Simulation summary

a search for hops corrected in HSE06 (with a learned potential, which alone relaxed some or all structures) predicts that cubic Mg3V2O8 (No. 212) (ion: Li, by: interstitial, directions: 1) has a HSE06-calculated migration energy E_m of Li_i along the easiest route of 1.93 eV.
HSE06 (on a learned potential's structures, which DFT didn't relax again where its forces were small, with any size correction from that potential's own relaxations, and in HSE06's lattice) predicts that hexagonal perovskite Ba5Ta4O15 (ion: Li, by: interstitial, directions: 1) has a HSE06-calculated migration energy E_m of Li_i along the easiest route of 1.97 eV.
HSE06 (on a learned potential's structures, which DFT didn't relax again where its forces were small, with any size correction from that potential's own relaxations, and in HSE06's lattice) predicts that double perovskite LiLa2SbO6 (ion: Li, by: interstitial, directions: 1) has a HSE06-calculated migration energy E_m of Li_i along the easiest route of 1.07 eV.